BN(0001) [P63/mmc] on GdTaO4(010) [P2/c]; r2SCAN+rVV10; interface separation energy: 0.324 J/m^2; shortest interatomic distance across the interface: 2.75 Å; interface dipole (ID): -0.189 eV
Sr2NBr(10-14) [R-3m] on InP(110) [F-43m]; r2SCAN+rVV10; interface separation energy: 0.769 J/m^2; shortest interatomic distance across the interface: 2.23 Å; interface dipole (ID): -2.11 eV
InP(110) [F-43m] on SrIn2P2(10-10) [P63/mmc]; r2SCAN+rVV10; interface separation energy: 0.824 J/m^2; shortest interatomic distance across the interface: 2.55 Å; interface dipole (ID): 1.02 eV
TiSi(110) [Pnma] on Cu(110) [Fm-3m], coincidence cell 4; r2SCAN+rVV10; interface separation energy: 3.27 J/m^2; shortest interatomic distance across the interface: 2.38 Å; contact potential difference: -0.465 eV
W(100) [Pm-3n] on BiOF(001) [P4/nmm]; r2SCAN+rVV10 (remark: this method failed a lab check: work of separation); interface separation energy: 1.49 J/m^2
SrGa4(103) [I4/mmm] on NiGe(001) [Pnma]; r2SCAN+rVV10; interface separation energy: 1.74 J/m^2; shortest interatomic distance across the interface: 2.44 Å; contact potential difference: -0.515 eV
Fm-3m Li2S(111) on I41/amd ZrSiO4(100); r2SCAN+rVV10; interface separation energy: 0.538 J/m^2; shortest interatomic distance across the interface: 1.97 Å; interface dipole (ID): -1.50 eV
PrHg(100) [Pm-3m] on Cu(100) [Fm-3m], coincidence cell 3; r2SCAN+rVV10; interface separation energy: 2.57 J/m^2; shortest interatomic distance across the interface: 2.70 Å; contact potential difference: -1.26 eV
TiSi2(111) [Fddd] on GeSe(100) [Pnma]; r2SCAN+rVV10 (remark: this method failed a lab check: work of separation); interface separation energy: 0.497 J/m^2
GaP(110) [F-43m] on LiZnP(110) [F-43m], coincidence cell 2; r2SCAN+rVV10; interface separation energy: 0.957 J/m^2; shortest interatomic distance across the interface: 2.25 Å; interface dipole (ID): 1.19 eV
BaAgSb(0001) [P63/mmc] on Bi2Te2Se(0001) [R-3m]; r2SCAN+rVV10; interface separation energy: 0.463 J/m^2; shortest interatomic distance across the interface: 3.31 Å; interface dipole (ID): -2.34 eV
Sn(100) on Sn-ended CaSnO3(010) (orthorhombic perovskite structure); r2SCAN+rVV10 (remark: this method failed a lab check: a work of adhesion's change between two substrates); work of interfacial separation per unit area: 1.06 J/m^2; adhesion energy Wad (capped at twice the metal's surface energy): 1.06 J/m^2; Young contact angle θY: 38.8 deg
VN(100) [Fm-3m] on Co2FeAl(100) [Fm-3m]; r2SCAN+rVV10; interface separation energy: 4.92 J/m^2; shortest interatomic distance across the interface: 1.91 Å; contact potential difference: -0.353 eV
CrB(010) [Cmcm] on TaN(100) [Fm-3m]; r2SCAN+rVV10; interface separation energy: 3.72 J/m^2; shortest interatomic distance across the interface: 2.16 Å; contact potential difference: 1.93 eV
Ba2ZnAs2(110) [Ibam] on MoO3(100) [Pnma]; r2SCAN+rVV10; interface separation energy: 1.48 J/m^2; shortest interatomic distance across the interface: 2.59 Å; interface dipole (ID): -4.61 eV
Pt(100) [Fm-3m] on TiSi2(010) [Cmcm]; r2SCAN+rVV10; interface separation energy: 5.13 J/m^2; shortest interatomic distance across the interface: 2.34 Å; contact potential difference: 1.53 eV